First-principles data

HISS run on F dopant at the O site of amorphous In-Ga-O with cation ratio In:Ga = 1:1, parent site O, CN = 3: Ga (1.83 Å), In (2.09 Å), In (2.10 Å) (remark: a learned potential made the glass; not checked against measurements; one site in one model; one of its charges may have a lower form; the ion has left its site, so it's more like an interstitial near a neutral vacancy; includes a lasting rearrangement of the glass) finished: (-/+) defect level below the bottom of the conduction band = -0.59 eV
rev-vdW-DF2 run on CCF2 on Rh(100) (remark: this method missed its lab check) finished: formation energy relative to CH4(g), HF(g) and H2(g) = 2.88 eV
RPBE run on O-vacancy defect near the SiO2/Si(001) interface, structure 3, 5.7 Å into the amorphous SiO2 from interface 1, total charge 0, reaction: Si-Si + NH3 → Si-NH2 + H-Si (remark: one path at one site in one model; an end point may not be fully relaxed; may include a change elsewhere in the stack; the path dips below its start; not checked against measurements) finished: EFS − EIS = -0.38 eV
r²SCAN+rVV10 run on rock-salt Zn0.67Mg0.33O doped with 4.17 at.% Be (cation basis), zero external stress, random alloy modelled by one Zn30Mg16Be2O48 SQS finished: effective coordination number around O = 5.3, mean bond distance of O to its bonded neighbours = 2.056 Å